RbSr2Nb3O10 (P4/mmm) by DFT (r2SCAN) => total magnetic moment per atom 0.00 μB/atom
Sr3Ni4Ge4 (Immm) by DFT (r2SCAN) => total magnetic moment per atom 0.00 μB/atom
HfNbNi6 (P-6m2) by DFT (r2SCAN) => total magnetic moment per atom 0.00 μB/atom
HfFe4P2 (P42/mnm) by DFT (r2SCAN) => total magnetic moment per atom 1.31 μB/atom
TlLaMo2O8 (I-4) by hybrid DFT (HSE06) => total magnetic moment per atom 0.00 μB/atom
double perovskite Sr2AlSbO6 by DFT (r2SCAN) => total magnetic moment per atom 0.00 μB/atom
BiGaO3 (Pcca) by hybrid DFT (HSE06) => total magnetic moment per atom 0.00 μB/atom
BaCuSi2O6 (I41/acd) by DFT (r2SCAN) => total magnetic moment per atom 0.00 μB/atom
Tb2PdGe2 (C2/m) by DFT (r2SCAN) (remark: 4f moments left out) => total magnetic moment per atom 0.10 μB/atom
CaBiTaO5 (P21/c) by hybrid DFT (HSE06) => total magnetic moment per atom 0.00 μB/atom
LiMg6ScO8 (P4/mmm) by DFT (r2SCAN) => total magnetic moment per atom 0.00 μB/atom
Mg16HfTi7O32 (C2) by r2SCANh => total magnetic moment per atom 0.00 μB/atom
Zn5Te4Se (P3m1) by DFT (r2SCAN) => total magnetic moment per atom 0.00 μB/atom
Pt6Cu5In (P2/m) by DFT (r2SCAN) => total magnetic moment per atom 0.00 μB/atom
ZrV5C6 (C2/m) by DFT (r2SCAN) => total magnetic moment per atom 0.00 μB/atom
ZrMoN2 (Pnma) by DFT (r2SCAN) => total magnetic moment per atom 0.00 μB/atom